| Formula | Space group | Functional | mL(Fe) with the spin axis along [0.12 0.18 1] [μB] | mL(Fe) with the spin axis along [−0.03 1 −0.01] [μB] |
|---|---|---|---|---|
| Fe₂AgTlCl₈ | R3̄ | r2SCAN+SOC | 0.027 | 0.030 |